Calculated properties

MgIrO4 (space group #14); DFT-HSE06; magnetic moment per atom: 0.00 Bohr magnetons per atom
orthorhombic SrHfO3 (space group #62), non-spin-polarized; r2SCAN+rVV10; mean atomic volume: 13.5 Å³ per atom
Ge2As2Se5 (space group #164); DFT-r2SCAN; electronic dielectric permittivity ε_el (r2SCAN meta-GGA): 42.78
ZnP2 (space group P41212), neutral Zn vacancy, Zn-rich; DFT-r2SCAN; formation enthalpy: 3.46 eV